Computed values

crystal & space group & theory & result \\
\hline
orthorhombic TaV₂Ge₆ & C222, #21 & r²SCAN & V-site μ_spin magnitude (incl. SOC) 0.41 μB; total spin magnetization with SOC 0.79 μB per formula unit \\
monoclinic Rb₂PuO₂Br₄ & C2/m, #12 & r2SCAN+rVV10 & Pu-site μ_spin magnitude (incl. SOC) 1.49 μB; total spin magnetization with SOC 1.87 μB per formula unit \\
tetragonal FePd₁₅Bi₄ & P4/mmm, #123 & r²SCAN & Fe-site μ_spin magnitude (incl. SOC) 3.60 μB; total spin magnetization with SOC 4.26 μB per formula unit \\
monoclinic Ce₂Y₃PuS₆ & C2/m, #12 & r²SCAN & Ce-site μ_spin magnitude (incl. SOC) 0.97 μB; Pu-site μ_spin magnitude (incl. SOC) 4.84 μB; total spin magnetization with SOC 7.65 μB per formula unit \\